First-principles data

When the initial uptake of HfI4 with no inhibitor on clean copper (111) versus OH-terminated amorphous Ta2O5 (4.7 OH/nm²) (precursor gas at 10 Pa) is calculated with transition-state theory on r2SCAN+rVV10 (no better than guessing on published processes) (remark: this method missed its lab check on sticking probabilities; first steps on ideal surfaces, not a film's selectivity; one patch of a glass that a learned potential made; the slab has a lower form; this approach missed its lab check on selectivity; uptake on Cu(111) may be too high; uptake on Ta2O5 may be too high), the orders of magnitude by which uptake on Cu(111) is faster than on Ta2O5 at 150 °C is 0.0, the orders of magnitude by which uptake on Cu(111) is faster than on Ta2O5 at 250 °C is 0.0 and the orders of magnitude by which uptake on Cu(111) is faster than on Ta2O5 at 350 °C is 0.0.